Computed values

W on Al's site in wurtzite AlN (P63mc) (charge +1, spin 1, about C3v symmetry, nucleus: W with 5 N at 1.97 to 2.72 Å, part of the defect and with the most spin) was studied in hybrid DFT (HSE06) (remark: transition-metal guests' couplings missed their lab check; the orbital term is left out, and may be large; the isotropic part lacks core polarization; in a test radical the isotropic part was over 25% off the all-electron value), where its axial hyperfine parameter b for ¹⁸³W (with A∥ = a + 2b) equals 10.7 MHz. The (Si(Hf)–W(Hf)) defect complex in monoclinic hafnium oxide (charge -2, spin 1, about C1 symmetry, nucleus: W with 6 O at 2.02 to 2.24 Å, part of the defect and with the most spin) was studied in r2SCAN on HSE06 geometries (remark: transition-metal guests' couplings missed their lab check; may be spin-contaminated; the orbital term is left out, and may be large; the isotropic part lacks core polarization; in a test radical the isotropic part was over 25% off the all-electron value), where its axial hyperfine parameter b for ¹⁸³W (with A∥ = a + 2b) equals 2.12 MHz. The (Si(Hf)–W(Hf)) defect complex in ordered Hf0.5Zr0.5O2 (Pc, no. 7) (polar orthorhombic phase, Hf and Zr in alternate (001) planes, charge 0, spin 1, about C1 symmetry, nucleus: W with 7 O at 1.97 to 2.37 Å, part of the defect and with the most spin) was studied in r2SCAN on HSE06 geometries (remark: transition-metal guests' couplings missed their lab check; the orbital term is left out, and may be large; the isotropic part lacks core polarization; in a test radical the isotropic part was over 25% off the all-electron value), where its axial hyperfine parameter b for ¹⁸³W (with A∥ = a + 2b) equals 9.05 MHz.